Calculated properties

According to r2SCAN, a neutral Sn antisite on the Pd site (site 4 of 5) in Pd14SnSb in P4/mmm, no. 123 (periodic cell with 32 atoms) has a mean density of states in a window of roughly ±0.4 eV centred on EF of 0.758 states/eV per atom.

At the MACE-MPA-0 (machine-learned potential) level, a neutral Zr vacancy in Zr2AuC in P63/mmc, no. 194 (32 atoms per supercell, pure elements as reference) shows an energy of formation of 3.9 eV.

According to r2SCAN, a neutral W vacancy (8-fold site) in Ta2W3Mo2 in C2/m, no. 12 (periodic cell with 28 atoms) has a mean density of states in a window of roughly ±0.4 eV centred on EF of 0.579 states/eV per atom.

According to HSE06, a Ge substitutional on Si in Hf2CSi in P63/mmc, no. 194 (substitution level 1/8) has a mean density of states in a window of roughly ±0.4 eV centred on EF of 0.300 states/eV per atom.

According to LDA, TlGeF2Br in P21/m, no. 11 has a hole effective mass (harmonic mean over directions) of 0.894 m_0.

At the LDA level, Sc2FeAg in P4/mmm, no. 123 shows an E_form of -0.3 eV/atom.

According to BEEF-vdW, a neutral Sb vacancy in Pd2AuSnSb in P3m1, no. 156 (30 atoms per supercell, pure elements as reference) (remark: doubtful: it includes the strain energy of another functional's geometry) has an energy of formation of 1.0 eV.

According to r2SCAN+rVV10, Na2SrCoO4 (1 0 0) in I-4, no. 82 (11.4 Å thick film) has a maximum local spin moment of 2.078 Bohr magnetons.

At the HSE06 level, a (100)-oriented film of Ta2Al3 (roughly 9 Å in thickness, outermost Al sites occupied by Ge) shows a mean density of states in a window of roughly ±0.2 eV centred on EF of 0.369 states/eV per atom.

At the mBEEF level, Zr3Ti3FeSe2 in P31m, no. 157 (remark: doubtful: it includes the strain energy of another functional's geometry) shows an E_form of -0.6 eV/atom.

At the HSE06 level, La4Cs4Se3STe4 in R3m shows an E_form of -1.9 eV/atom.

At the LDA level, the (100) surface of TaNi4Ga in C2/m (8.5 Å film) shows a work function φ of 5.0 eV.

According to PBEsol, AgGa3Al (10-10) in P63mc, no. 186 (7.7 Å thick film) has a mean density of states in a window of roughly ±0.2 eV centred on EF of 0.354 states/eV per atom.

At the HISS level, ordered CdS0.6Te0.4 (11-20) in R3m, no. 160 (6.4 Å thick film) (remark: doubtful: it includes the strain energy of another functional's geometry) shows a surface energy γ of 0.3 J/m2.

At the PBEsol level, Mg2HgZn2Te5 in Imm2, no. 44 shows a hole effective mass (harmonic mean over directions) of 0.361 m_0, a G_VRH of 15.88 GPa, a modulus of elasticity (Hill average) of 42.34 GPa, a Hill-averaged Poisson ratio of 0.333 and a longitudinal acoustic velocity (polycrystalline average) of 3.426 km s⁻¹.

At the HSE06 level, KLi2Sb in Pmmn, no. 59 shows a volume per atom of 28 Å^3/atom.

According to r2SCAN+D4, a neutral O vacancy (site 2 of 4) in Mg6CdZnO8 in C2/m, no. 12 (periodic cell with 32 atoms) has a theoretical largest energy gap near the Fermi level of 2.408 eV and a theoretical energy of the lowest unoccupied state relative to the highest occupied state of 2.408 eV.

At the r2SCAN level, a neutral Au antisite on the Sn site in Sr3Au2Sn2 in C2/m, no. 12 (28 atoms per supercell, pure elements as reference) shows an energy of formation of 0.1 eV.

At the r2SCAN level, Sc3ZnAl2 (1 1 0) in P4/mmm, no. 123 (9.3 Å thick film) shows an average nearest-neighbor distance ⟨dNN⟩ of 2.874 Å, a height difference between the highest and lowest nuclei in the film of 7.449 Å and a smallest interatomic separation of 2.823 Å.

According to r2SCAN, EuPdGe3 (1 0 0) in I4mm, no. 107 (8.9 Å thick film) has a work function φ of 4.1 eV.

According to PBEsol, a Ga substitutional on Sn in Sc5Sn3 in P63/mcm, no. 193 (substitution level 1/12) has a mean density of states in a window of roughly ±0.4 eV centred on EF of 0.764 states/eV per atom.

At the r2SCAN level, a S substitutional on Br (1-fold site) in Rb2TeBr6 in I4/m, no. 87 (substitution level 1/24) shows an energy of substitution of 2.1 eV.

At the r2SCAN level, Co3NiSe2S6 in C2/m, no. 12 (remark: doubtful: it includes the strain energy of another functional's geometry) shows an E_form of -0.4 eV/atom.

At the r2SCAN level, a neutral Mg vacancy in Mg2ScZn9 in C2/m, no. 12 (periodic cell with 36 atoms) shows an average nearest-neighbor outward relaxation at the defect site of -0.030 Å and a maximum atomic displacement in the host lattice of 0.097 Å.

According to HISS, a freestanding sheet of ZrS2I2 has an electron affinity χ of 4.3 eV.

At the LDA level, an Ag substitutional on Cu in YbCuSb in P63/mmc, no. 194 (substitution level 1/8) (remark: doubtful: it includes the strain energy of another functional's geometry) shows an energy of substitution of 0.1 eV.

At the r2SCAN+D3(BJ)-ATM+SOC level, RuIr3 in C2/m shows a mean density of states in a window of roughly ±0.4 eV centred on EF of 0.880 states/eV per atom.

According to rVV10, Sn3S4Te2 in C2/m, no. 12 has a bulk modulus B of 26 GPa.

According to HSE06, the (101) surface of TiNi2Si3 in I4/mmm (7.3 Å film) has a theoretical Eg of 0.0 eV.

According to N12, a Cd substitutional on Ag in Ca2Pd2Ag in C2/m, no. 12 (substitution level 1/6) has a mean density of states in a window of roughly ±0.4 eV centred on EF of 0.376 states/eV per atom.

At the HSE06@PBE level, the (11-20) surface of InAlSb2 in R3m (6.7 Å film) shows an E_vac − E_VBM of 5.1 eV.

At the r2SCAN level, NbNi in P4/nmm, no. 129 shows a mean density of states in a window of roughly ±0.4 eV centred on EF of 0.661 states/eV per atom.